Computed values

According to HSE06, p-type carriers in SmOBr in P4/nmm has a 900 K Seebeck coefficient when doped to 1e+18 carriers per cubic centimeter of 805 uV/K, a 900 K Seebeck coefficient when doped to 1e+19 carriers per cubic centimeter of 606 uV/K, a 900 K Seebeck coefficient when doped to 1e+20 carriers per cubic centimeter of 408 uV/K and a 900 K Seebeck coefficient when doped to 1e+21 carriers per cubic centimeter of 215 uV/K. According to r2SCAN+SOC, p-type carriers in BaB2S4 in Cc has a 900 K Seebeck coefficient when doped to 1e+18 carriers per cubic centimeter of 812 uV/K, a 900 K Seebeck coefficient when doped to 1e+19 carriers per cubic centimeter of 614 uV/K, a 900 K Seebeck coefficient when doped to 1e+20 carriers per cubic centimeter of 416 uV/K and a 900 K Seebeck coefficient when doped to 1e+21 carriers per cubic centimeter of 217 uV/K. At the HSE06+SOC level, conduction electrons in barium telluride BaTe in Pm-3m shows a 900 K Seebeck coefficient when doped to 1e+18 carriers per cubic centimeter of -608 uV/K, a 900 K Seebeck coefficient when doped to 1e+19 carriers per cubic centimeter of -412 uV/K, a 900 K Seebeck coefficient when doped to 1e+20 carriers per cubic centimeter of -226 uV/K and a 900 K Seebeck coefficient when doped to 1e+21 carriers per cubic centimeter of -98 uV/K. According to r2SCAN+SOC, p-type carriers in barium magnesium fluoride Ba6Mg7F26 in Immm (remark: The holes are so heavy that they may hop rather than move in bands, which the calculation assumes) has a 900 K Seebeck coefficient when doped to 1e+18 carriers per cubic centimeter of 816 uV/K, a 900 K Seebeck coefficient when doped to 1e+19 carriers per cubic centimeter of 618 uV/K, a 900 K Seebeck coefficient when doped to 1e+20 carriers per cubic centimeter of 420 uV/K and a 900 K Seebeck coefficient when doped to 1e+21 carriers per cubic centimeter of 224 uV/K. At the HSE06+SOC level, conduction electrons in yttrium indium fluoride YInF6 in Fm-3m shows a 900 K Seebeck coefficient when doped to 1e+18 carriers per cubic centimeter of -581 uV/K, a 900 K Seebeck coefficient when doped to 1e+19 carriers per cubic centimeter of -384 uV/K, a 900 K Seebeck coefficient when doped to 1e+20 carriers per cubic centimeter of -195 uV/K and a 900 K Seebeck coefficient when doped to 1e+21 carriers per cubic centimeter of -62 uV/K. At the r2SCAN+SOC level, electrons in Bi2Sb2S3 in R-3m (remark: The undoped crystal's own electrons and holes change the coefficient by 10 μV/K or more up to 10¹⁸ per cm³ at 300 K, up to 10¹⁹ at 600 K and up to 10²⁰ at 900 K, and the second set's often at heavier doping and lower temperature too. Those values hang on the gap, and on giving electrons and holes the same relaxation time. r2SCAN usually makes a gap too narrow. HSE06 gives these bands a gap of 0.20 eV) shows a 900 K Seebeck coefficient when doped to 1e+18 carriers per cubic centimeter of -40 uV/K, a 900 K Seebeck coefficient when doped to 1e+19 carriers per cubic centimeter of -59 uV/K, a 900 K Seebeck coefficient when doped to 1e+20 carriers per cubic centimeter of -168 uV/K and a 900 K Seebeck coefficient when doped to 1e+21 carriers per cubic centimeter of -99 uV/K. According to HSE06+SOC, conduction electrons in BaSbSe2F in P-1 has a 900 K Seebeck coefficient when doped to 1e+18 carriers per cubic centimeter of -636 uV/K, a 900 K Seebeck coefficient when doped to 1e+19 carriers per cubic centimeter of -439 uV/K, a 900 K Seebeck coefficient when doped to 1e+20 carriers per cubic centimeter of -252 uV/K and a 900 K Seebeck coefficient when doped to 1e+21 carriers per cubic centimeter of -112 uV/K. According to r2SCAN+SOC, conduction electrons in C7H7LaN2O8 in P-1 (remark: The electrons are so heavy that they may hop rather than move in bands, which the calculation assumes) has a 900 K Seebeck coefficient when doped to 1e+18 carriers per cubic centimeter of -739 uV/K, a 900 K Seebeck coefficient when doped to 1e+19 carriers per cubic centimeter of -540 uV/K, a 900 K Seebeck coefficient when doped to 1e+20 carriers per cubic centimeter of -341 uV/K and a 900 K Seebeck coefficient when doped to 1e+21 carriers per cubic centimeter of -132 uV/K. At the HSE06+SOC level, conduction electrons in barium magnesium selenide BaMg2Se3 in Immm shows a 900 K Seebeck coefficient when doped to 1e+18 carriers per cubic centimeter of -527 uV/K, a 900 K Seebeck coefficient when doped to 1e+19 carriers per cubic centimeter of -331 uV/K and a 900 K Seebeck coefficient when doped to 1e+20 carriers per cubic centimeter of -152 uV/K. At the r2SCAN+SOC level, conduction electrons in gallium tantalum oxide GaTaO4 in C2/m shows a 900 K Seebeck coefficient when doped to 1e+18 carriers per cubic centimeter of -730 uV/K, a 900 K Seebeck coefficient when doped to 1e+19 carriers per cubic centimeter of -532 uV/K, a 900 K Seebeck coefficient when doped to 1e+20 carriers per cubic centimeter of -335 uV/K and a 900 K Seebeck coefficient when doped to 1e+21 carriers per cubic centimeter of -154 uV/K. At the r2SCAN+SOC level, conduction electrons in ordered Cd0.5Zn0.5Se in Pmn2_1 shows a 900 K Seebeck coefficient when doped to 1e+18 carriers per cubic centimeter of -368 uV/K, a 900 K Seebeck coefficient when doped to 1e+19 carriers per cubic centimeter of -184 uV/K and a 900 K Seebeck coefficient when doped to 1e+20 carriers per cubic centimeter of -63 uV/K. According to r2SCAN+SOC, conduction electrons in Na3P3O6N3H3·H2O in C2 has a 900 K Seebeck coefficient when doped to 1e+18 carriers per cubic centimeter of -555 uV/K, a 900 K Seebeck coefficient when doped to 1e+19 carriers per cubic centimeter of -358 uV/K and a 900 K Seebeck coefficient when doped to 1e+20 carriers per cubic centimeter of -173 uV/K. At the r2SCAN+SOC level, conduction electrons in NaAlSiO4 in P2_13 shows a 900 K Seebeck coefficient when doped to 1e+18 carriers per cubic centimeter of -552 uV/K, a 900 K Seebeck coefficient when doped to 1e+19 carriers per cubic centimeter of -355 uV/K and a 900 K Seebeck coefficient when doped to 1e+20 carriers per cubic centimeter of -171 uV/K. According to HSE06+SOC, conduction electrons in ordered Sn0.5Ge0.5Te in R-3m has a 900 K Seebeck coefficient when doped to 1e+18 carriers per cubic centimeter of 37 uV/K, a 900 K Seebeck coefficient when doped to 1e+19 carriers per cubic centimeter of -112 uV/K, a 900 K Seebeck coefficient when doped to 1e+20 carriers per cubic centimeter of -284 uV/K and a 900 K Seebeck coefficient when doped to 1e+21 carriers per cubic centimeter of -173 uV/K. According to r2SCAN+SOC, p-type carriers in C10H26IKN2O6 in P-1 (remark: The holes are so heavy that they may hop rather than move in bands, which the calculation assumes) has a 900 K Seebeck coefficient when doped to 1e+18 carriers per cubic centimeter of 782 uV/K, a 900 K Seebeck coefficient when doped to 1e+19 carriers per cubic centimeter of 584 uV/K, a 900 K Seebeck coefficient when doped to 1e+20 carriers per cubic centimeter of 385 uV/K and a 900 K Seebeck coefficient when doped to 1e+21 carriers per cubic centimeter of 180 uV/K. According to r2SCAN+SOC, electrons in Sr3AgSbO6 in R-3c has a 900 K Seebeck coefficient when doped to 1e+18 carriers per cubic centimeter of -516 uV/K, a 900 K Seebeck coefficient when doped to 1e+19 carriers per cubic centimeter of -320 uV/K and a 900 K Seebeck coefficient when doped to 1e+20 carriers per cubic centimeter of -142 uV/K. According to HSE06+SOC, electrons in CsBF4 in Pnma has a 900 K Seebeck coefficient when doped to 1e+18 carriers per cubic centimeter of -559 uV/K, a 900 K Seebeck coefficient when doped to 1e+19 carriers per cubic centimeter of -362 uV/K and a 900 K Seebeck coefficient when doped to 1e+20 carriers per cubic centimeter of -176 uV/K. According to HSE06+SOC, p-type carriers in Ba2La2ZnW2O12 in R-3 has a 900 K Seebeck coefficient when doped to 1e+18 carriers per cubic centimeter of 828 uV/K, a 900 K Seebeck coefficient when doped to 1e+19 carriers per cubic centimeter of 629 uV/K, a 900 K Seebeck coefficient when doped to 1e+20 carriers per cubic centimeter of 431 uV/K and a 900 K Seebeck coefficient when doped to 1e+21 carriers per cubic centimeter of 233 uV/K. At the r2SCAN+SOC level, holes in Sr(HSeO3)2 in P-1 shows a 900 K Seebeck coefficient when doped to 1e+18 carriers per cubic centimeter of 769 uV/K, a 900 K Seebeck coefficient when doped to 1e+19 carriers per cubic centimeter of 570 uV/K, a 900 K Seebeck coefficient when doped to 1e+20 carriers per cubic centimeter of 373 uV/K and a 900 K Seebeck coefficient when doped to 1e+21 carriers per cubic centimeter of 180 uV/K. According to r2SCAN+SOC, p-type carriers in La3Si3Cl2 in C2/m (remark: The undoped crystal's own electrons and holes change the coefficient by 10 μV/K or more up to 10²¹ per cm³ at 300 K, up to 10²¹ at 600 K and up to 10²¹ at 900 K, and the second set's often at heavier doping and lower temperature too. Those values, of which some even have their sign reversed, hang on the overlap, and on giving electrons and holes the same relaxation time. r2SCAN can close a real gap. HSE06 gives these bands no gap) has a 900 K Seebeck coefficient when doped to 1e+18 carriers per cubic centimeter of -29 uV/K, a 900 K Seebeck coefficient when doped to 1e+19 carriers per cubic centimeter of -29 uV/K, a 900 K Seebeck coefficient when doped to 1e+20 carriers per cubic centimeter of -30 uV/K and a 900 K Seebeck coefficient when doped to 1e+21 carriers per cubic centimeter of -36 uV/K. At the r2SCAN+SOC level, conduction electrons in Ba3Rh(CN)3 in P6_3/m (remark: The undoped crystal's own electrons and holes change the coefficient by 10 μV/K or more up to 10¹⁸ per cm³ at 600 K and up to 10¹⁹ at 900 K, and the second set's often at heavier doping and lower temperature too. Those values hang on the gap, and on giving electrons and holes the same relaxation time. r2SCAN usually makes a gap too narrow. HSE06 gives these bands a gap of 0.97 eV) shows a 900 K Seebeck coefficient when doped to 1e+18 carriers per cubic centimeter of -152 uV/K, a 900 K Seebeck coefficient when doped to 1e+19 carriers per cubic centimeter of -258 uV/K, a 900 K Seebeck coefficient when doped to 1e+20 carriers per cubic centimeter of -214 uV/K and a 900 K Seebeck coefficient when doped to 1e+21 carriers per cubic centimeter of -65 uV/K. According to HSE06+SOC, conduction electrons in PbC4NH5S2 in P-1 has a 900 K Seebeck coefficient when doped to 1e+18 carriers per cubic centimeter of -742 uV/K, a 900 K Seebeck coefficient when doped to 1e+19 carriers per cubic centimeter of -544 uV/K, a 900 K Seebeck coefficient when doped to 1e+20 carriers per cubic centimeter of -345 uV/K and a 900 K Seebeck coefficient when doped to 1e+21 carriers per cubic centimeter of -141 uV/K. At the HSE06+SOC level, holes in TiP2S6 in Fdd2 shows a 900 K Seebeck coefficient when doped to 1e+18 carriers per cubic centimeter of 755 uV/K, a 900 K Seebeck coefficient when doped to 1e+19 carriers per cubic centimeter of 556 uV/K, a 900 K Seebeck coefficient when doped to 1e+20 carriers per cubic centimeter of 358 uV/K and a 900 K Seebeck coefficient when doped to 1e+21 carriers per cubic centimeter of 157 uV/K. According to HSE06+SOC, p-type carriers in Sr2Ge3O8 in C2/m has a 900 K Seebeck coefficient when doped to 1e+18 carriers per cubic centimeter of 838 uV/K, a 900 K Seebeck coefficient when doped to 1e+19 carriers per cubic centimeter of 639 uV/K, a 900 K Seebeck coefficient when doped to 1e+20 carriers per cubic centimeter of 441 uV/K and a 900 K Seebeck coefficient when doped to 1e+21 carriers per cubic centimeter of 242 uV/K. According to r2SCAN+SOC, p-type carriers in Ge3Sb4O12 in I-43d has a 900 K Seebeck coefficient when doped to 1e+18 carriers per cubic centimeter of 774 uV/K, a 900 K Seebeck coefficient when doped to 1e+19 carriers per cubic centimeter of 576 uV/K, a 900 K Seebeck coefficient when doped to 1e+20 carriers per cubic centimeter of 377 uV/K and a 900 K Seebeck coefficient when doped to 1e+21 carriers per cubic centimeter of 179 uV/K. According to HSE06+SOC, holes in RbScO2 in R-3m has a 900 K Seebeck coefficient when doped to 1e+18 carriers per cubic centimeter of 876 uV/K, a 900 K Seebeck coefficient when doped to 1e+19 carriers per cubic centimeter of 678 uV/K, a 900 K Seebeck coefficient when doped to 1e+20 carriers per cubic centimeter of 480 uV/K and a 900 K Seebeck coefficient when doped to 1e+21 carriers per cubic centimeter of 282 uV/K. According to HSE06+SOC, conduction electrons in half-Heusler ZrPdSn has a 900 K Seebeck coefficient when doped to 1e+18 carriers per cubic centimeter of -174 uV/K, a 900 K Seebeck coefficient when doped to 1e+19 carriers per cubic centimeter of -378 uV/K, a 900 K Seebeck coefficient when doped to 1e+20 carriers per cubic centimeter of -276 uV/K and a 900 K Seebeck coefficient when doped to 1e+21 carriers per cubic centimeter of -109 uV/K. At the HSE06+SOC level, conduction electrons in KIn3Cr2O8(OH)6 in R-3m (remark: The electrons are so heavy that they may hop rather than move in bands, which the calculation assumes) shows a 900 K Seebeck coefficient when doped to 1e+18 carriers per cubic centimeter of -834 uV/K, a 900 K Seebeck coefficient when doped to 1e+19 carriers per cubic centimeter of -636 uV/K, a 900 K Seebeck coefficient when doped to 1e+20 carriers per cubic centimeter of -437 uV/K and a 900 K Seebeck coefficient when doped to 1e+21 carriers per cubic centimeter of -237 uV/K. According to HSE06+SOC, p-type carriers in Mg6GeO8 in Fm-3m has a 900 K Seebeck coefficient when doped to 1e+18 carriers per cubic centimeter of 899 uV/K, a 900 K Seebeck coefficient when doped to 1e+19 carriers per cubic centimeter of 701 uV/K, a 900 K Seebeck coefficient when doped to 1e+20 carriers per cubic centimeter of 503 uV/K and a 900 K Seebeck coefficient when doped to 1e+21 carriers per cubic centimeter of 305 uV/K. At the HSE06+SOC level, conduction electrons in gallium tantalum fluoride GaTaF6 in Fm-3m (remark: The electrons are so heavy that they may hop rather than move in bands, which the calculation assumes) shows a 900 K Seebeck coefficient when doped to 1e+18 carriers per cubic centimeter of -831 uV/K, a 900 K Seebeck coefficient when doped to 1e+19 carriers per cubic centimeter of -632 uV/K, a 900 K Seebeck coefficient when doped to 1e+20 carriers per cubic centimeter of -433 uV/K and a 900 K Seebeck coefficient when doped to 1e+21 carriers per cubic centimeter of -232 uV/K. At the r2SCAN+SOC level, conduction electrons in Zn2SiO5 in Imm2 shows a 900 K Seebeck coefficient when doped to 1e+18 carriers per cubic centimeter of -555 uV/K, a 900 K Seebeck coefficient when doped to 1e+19 carriers per cubic centimeter of -358 uV/K and a 900 K Seebeck coefficient when doped to 1e+20 carriers per cubic centimeter of -173 uV/K. At the HSE06+SOC level, conduction electrons in SrSn(PO4)2 in C2/c shows a 900 K Seebeck coefficient when doped to 1e+18 carriers per cubic centimeter of -585 uV/K, a 900 K Seebeck coefficient when doped to 1e+19 carriers per cubic centimeter of -388 uV/K, a 900 K Seebeck coefficient when doped to 1e+20 carriers per cubic centimeter of -201 uV/K and a 900 K Seebeck coefficient when doped to 1e+21 carriers per cubic centimeter of -70 uV/K.